Calculated properties

AcRhH6 (R-3m) was studied in r2SCAN meta-GGA, where its mean electron effective mass equals 0.51 m_e.

Within DFT (PBEsol), SrBeSbH (P3m1) is found to have a mean electron effective mass of 0.55 m_e.

tetragonal ClCs$_{4}$I$_{4}$Tl (I4) was studied in DFT (PBEsol) (remark: doubtful), where its mean electron effective mass equals 1.35 m_e.

Within DFT (PBEsol), tetragonal BeN$_{2}$OSr$_{3}$ (P4/mmm) is found to have a mean electron effective mass of 0.29 m_e.

tetragonal Al$_{2}$CaSe$_{4}$ (I422) was studied in DFT (PBEsol), where its mean electron effective mass equals 0.37 m_e.

rhombohedral Cd$_{2}$SSe$_{4}$Zn$_{3}$ (R3m) was studied in r2SCAN meta-GGA, where its mean electron effective mass equals 0.12 m_e.

Within HSE06 hybrid DFT, rhombohedral RbTe$_{2}$Y (R-3m) is found to have a mean electron effective mass of 0.48 m_e.

Within vdW-DF-cx, tetragonal Al$_{2}$InN$_{4}$Sc (P-4m2) is found to have a mean electron effective mass of 0.26 m_e.

Within DFT (PBEsol), trigonal BaHfO$_{9}$Sn$_{2}$Sr$_{2}$ (P3m1) is found to have a mean electron effective mass of 0.30 m_e.

Al4NPAs2 (I-4) was studied in TASK, where its mean electron effective mass equals 0.26 m_e.

orthorhombic CaHf$_{2}$MgO$_{6}$ (Imm2) was studied in r2SCAN+D3(BJ)-ATM, where its mean electron effective mass equals 0.66 m_e.

orthorhombic LiO$_{6}$RbTa$_{2}$ (Pmm2) was studied in HSE06 hybrid DFT, where its mean electron effective mass equals 0.47 m_e.